crystal; case; theory; result
gaseous Ru(allyl)Br(CO)3⁻; doublet, rearranged, anion of: (allyl)bromotricarbonylruthenium; ωB97X-D3(BJ); zero-point energy 2.603 eV
gaseous MoBr2(CO); name: dibromo(carbonyl)molybdenum; ωB97X-D3(BJ); "zero-point energy 0.243 eV; lowest harmonic wavenumber 16 cm-1; highest harmonic wavenumber 2170 cm-1"